Crystal  Case  Functional  Remark  Electron Schottky barrier height with polarization pointing away from the interface [eV]  Φ_n (P pointing toward the interface) [eV]  Schottky barrier for holes Φ_Bp (P away from the contact) [eV]  Hole injection barrier at the electrode to which the polarization points [eV]
(111)-oriented polar orthorhombic Hf0.5Zr0.5O2 (space group Pca2_1) between short-circuited (0001)-oriented ruthenium electrodes  6 cation planes thick, ordered alloy, hcp Ru strained to fit the film, abrupt single-domain model, polarization counted from cubic fluorite, with Ta in place of the metal of the electrode's first plane at its top interface, polarized toward the top interface  PBEsol with a finer k-mesh on r²SCAN+rVV10 geometries  the same calculation in HSE06 missed its lab check; the film became distorted at an interface  1.49  1.03  2.52  2.99
(001)-oriented polar orthorhombic Hf0.5Zr0.5O2 (space group Pca2_1) between short-circuited (111)-oriented vanadium electrodes  8 cation planes thick, ordered alloy, bcc V strained to fit the film, abrupt single-domain model, polarization counted from cubic fluorite  spin-polarized r²SCAN+rVV10 on geometries relaxed without spin  the same calculation in HSE06 missed its lab check; an electrode reconstructed  1.02  1.25  3.58  3.35